| Compound | Symmetry | Case | Functional | Remark | E_surf [J m⁻²] | experiment |
|---|---|---|---|---|---|---|
| BGaSb2 | P3m1, No. 156 | (11-20) surface plane, 4.0 Å slab | MACE-MPA-0 (machine-learned potential) | - | 0.35 | - |
| CdMg2O3 | I4/mmm, No. 139 | (110) surface plane, 4.4 Å slab | PET-OMat-S+D3(BJ) (machine-learned potential) | - | 0.92 | - |
| HfO2 | P4_2/nmc, No. 137 | (100) surface plane, 5.4 Å slab | GGA-PBE | - | 1.72 | - |
| CdTi | P4/nmm, No. 129 | (100) surface plane, 8.6 Å slab | GGA-PBEsol | - | 1.36 | - |
| In | Im-3m | (001) surface, 9.3 Å film | DFT-LDA | doubtful: it includes the strain energy of another functional's geometry | 0.58 | In (I4/mmm): mean surface energy 0.63 J/m² (generally measured just below melting point) |
| AlCu2GaO4 | P-3m1, No. 164 | (11-20) surface plane, 5.8 Å slab | GGA-PBEsol | - | 1.16 | - |
| Al2Y3 | P4_2/mnm, No. 136 | (100) surface plane, 16.5 Å slab | r2SCAN meta-GGA | doubtful: it includes the strain energy of another functional's geometry | 1.29 | - |
| CdHgSe2 | P3m1 | (11-20) surface, 4.3 Å film | PET-OMat-S (machine-learned potential) | - | 0.14 | - |
| Ca3S2Se | P-6m2, No. 187 | (11-20) surface plane, 4.0 Å slab | DFT-LDA | doubtful: it includes the strain energy of another functional's geometry | 0.71 | - |
| MnFe3 | P-6m2 | (11-20) surface, 3.7 Å film | PW91 | doubtful: it includes the strain energy of another functional's geometry | 3.82 | - |
| InGa2Al2As5 | R3m | (11-20) surface, 8.1 Å film | revPBE | doubtful: it includes the strain energy of another functional's geometry | 0.47 | - |
| rocksalt CHf | Fm-3m, No. 225 | (001) surface plane, 11.5 Å slab | GGA-PBE | - | 1.92 | CHf (phase not stated): mean surface energy 1.825 J/m² (1773 K, multiphase equilibrium) |
| AlAs2In4P3 | R3m, No. 160 | (11-20) surface plane, 4.1 Å slab | DFT-LDA | - | 0.61 | - |
| ordered Cd0.5Hg0.5S | P3m1, No. 156 | (11-20) surface plane, 4.2 Å slab | PW91 | - | 0.25 | - |
| IrPd2Rh | C2/m, No. 12 | (010) surface plane, 8.1 Å slab | PET-OMAD-S (machine-learned potential) | - | 2.29 | - |
| CuAl2-type NiTa2 | - | (101) surface plane, 5.6 Å slab | DFT-LDA | - | 3.10 | - |
| ferroelectric orthorhombic O2Zr | - | (100) surface plane, 8.0 Å slab | PET-MAD-S 1.6+D3(BJ) (machine-learned potential) | - | 1.67 | O2Zr (amorphous): mean surface energy 0.7 J/m² (surface enthalpy, derived from calorimetric data) |
| MgSSeZn | R3m, No. 160 | (11-20) surface plane, 4.0 Å slab | r2SCAN meta-GGA | - | 0.39 | - |
| Si8VW3 | Immm, No. 71 | (010) surface plane, 11.8 Å slab | GGA-PBE | - | 2.43 | - |
| NbP | I4_1md, No. 109 | (110) surface plane, 3.5 Å slab | GGA-PBE | - | 2.09 | - |
| PdSn | Pnma | (100) surface, 6.2 Å film | MACE-MPA-0 (machine-learned potential) | - | 0.94 | - |
| Ir2ZnB2 | I4/mmm | (101) surface, 11.6 Å film | GGA-PBE | - | 2.15 | - |
| HfZrNi2Sn2 | R3m | (11-20) surface, 4.2 Å film | GGA-PBE | doubtful: it includes the strain energy of another functional's geometry | 1.84 | - |
| Cl2Fe | P4_2/mnm, No. 136 | (100) surface plane, 14.8 Å slab | GGA-PBE | not the ground state | 0.00 | - |
| ordered Hf0.5Zr0.5O2 | Pmmn, No. 59 | (010) surface plane, 7.2 Å slab | SevenNet-0 (machine-learned potential) | - | 0.93 | - |
| Ni2Cu3 | Immm | (001) surface, 6.2 Å film | vdW-DF-C09 | - | 2.55 | - |
| Bi2GeSe2Te2 | R-3m, No. 166 | (10-11) surface plane, 10.7 Å slab | optB88-vdW | - | 0.33 | - |
| AgAuTe | Cmcm, No. 63 | (100) surface plane, 6.6 Å slab | PET-OMat-S (machine-learned potential) | - | -0.02 | - |
| Ge2TaTi | Amm2, No. 38 | (010) surface plane, 4.5 Å slab | DFT-LDA | - | 1.91 | - |
| IrNiSi2 | Pmc2_1, No. 26 | (010) surface plane, 12.0 Å slab | PET-OMat-S (machine-learned potential) | - | 2.55 | - |
| HfWC | P3m1 | (11-20) surface, 7.7 Å film | r2SCAN meta-GGA | - | 3.17 | - |
| Al4NiRu | R-3m, No. 166 | (11-20) surface plane, 6.1 Å slab | DFT-LDA | doubtful: it includes the strain energy of another functional's geometry | 1.65 | - |